{"compound": "CaOsO2Se", "space_group": "#123", "system": "at 3 GPa", "method": "DFT (PBE)", "density of states within about 0.2 eV of the Fermi level [states/eV per atom]": 0.435}